beta-Ga$_2$O$_3$ (space group C2/m), calcium dopant on a gallium site paired with a gallium interstitial (Ca$_{\mathrm{Ga}}$–Ga$_{\mathrm{i}}$), charge +1, spin 1/2, on the Ga site with 6 O at a mean 2.00 Å, about C1 symmetry, nucleus: Ga with 4 O at 1.86 to 1.93 Å and 1 Ga at 2.47 Å, part of the defect, 2.47 Å from the atom with the most spin | HSE06 hybrid DFT (remark: this charge is never the stable one) | quadrupole coupling eQVzz/h of ⁶⁹Ga: 23.6 MHz | field-gradient asymmetry η: 0.32 | net spin on the atom (in its Voronoi cell): 0.184 electrons | net s spin on the atom (in its PAW sphere): 0.053 electrons | net p spin on the atom (in its PAW sphere): 0.056 electrons | net d spin on the atom (in its PAW sphere): 0.029 electrons
wurtzite GaN (space group P63mc), Sc on Ga's site next to a vacancy of Ga, charge 0, spin 3/2, about Cs symmetry, nucleus: Ga with 4 N at 1.93 to 1.94 Å, 1.94 Å from the atom with the most spin, mean of 2 alike | DD-PBE0 on HSE06 geometries | quadrupole coupling eQVzz/h of ⁶⁹Ga: 7.91 MHz | net spin on the atom (in its Voronoi cell): -0.001 electrons